Calculated properties

gaseous Al(SiCl3)Cl2⁻, doublet, anion of: dichloro(trichlorosilyl)aluminium / ωB97X-D3(BJ) / Hirshfeld charge of the aluminum atom 0.08 e / Hirshfeld charge on the trichlorosilyl ligand -0.42 e / Hirshfeld charge on each terminal Cl atom bonded to the central Al -0.33 e / Al Hirshfeld spin population 0.70 / Hirshfeld spin population on the trichlorosilyl ligand 0.16 / integrated spin density per monoatomic Cl ligand of the central Al (Hirshfeld partitioning) 0.07
gaseous AlCl(NHMe)⁺, singlet, cation of: chloro(methylamido)aluminium / ωB97X-D3(BJ) / Hirshfeld charge of the aluminum atom 0.97 e / Hirshfeld charge of the chlorine atom -0.01 e / Hirshfeld charge on the methylamido ligand 0.04 e